DFT results

Cu$_{2}$CaGeSe$_{4}$ (I$\bar{4}$2m) was studied in r²SCAN, where its elastic constant (C11) equals 81.8 GPa, its elastic constant (C12) equals 58.2 GPa, its elastic constant (C13) equals 49.1 GPa, its elastic constant (C33) equals 49.0 GPa, its elastic constant (C44) equals 17.9 GPa and its elastic constant (C66) equals 15.5 GPa.
Within r2SCAN+rVV10, La$_{6}$PSe$_{3}$S$_{2}$ (C2/m) is found to have a band centre from the Fermi level (filled shells, Se 4p) of -4.25 eV, an electrons per atom (filled shells, S 3p) of 4.5 and a band centre from the Fermi level (filled shells, S 3p) of -4.71 eV.
erniggliite (SnTl$_{2}$As$_{2}$S$_{6}$) was studied in r2SCAN+rVV10, where its elastic constant (C11) equals 90.0 GPa, its elastic constant (C12) equals 41.5 GPa, its elastic constant (C13) equals 14.4 GPa, its elastic constant (C33) equals 44.0 GPa, its elastic constant (C44) equals 12.1 GPa and its elastic constant (C14) equals 1.7 GPa.
Within r2SCAN+rVV10, PdCoTe$_{4}$ (C2/m) is found to have a resistivity times mean free path along worst axis of 33.6 ×10⁻¹⁶ Ω m².